Calculated properties

compound; symmetry; system; theory; remark; result
La₃SbSi₃; C2/m; -; r²SCAN; the magnetic order is undecided; magnetization M 0.04 Bohr magnetons per atom
I₃RbSr; Cmcm; -; r²SCAN; -; magnetization M 0.00 Bohr magnetons per atom
Nb2W6Mn; P-3m1; (11-22) surface; r²SCAN; -; specific surface energy 3.39 J/m²
S₂SeTi₂; Cmc2₁; -; r2SCAN+rVV10; -; enthalpy of formation -1.55 eV atom⁻¹
GeMn; P6₃/mmc; (11-24) slab; r²SCAN; -; specific surface energy 1.31 J/m²
tetragonal LiO₂Y; -; -; HSE06; -; theoretical bandgap energy 5.91 eV
Bi₂Fr₂RaSr; P-4m2; -; r2SCAN+rVV10; -; bulk modulus B 14 GPa
CoGa₂PtTe₆; C2/m; -; r2SCAN+rVV10; -; theoretical bandgap energy 0.00 eV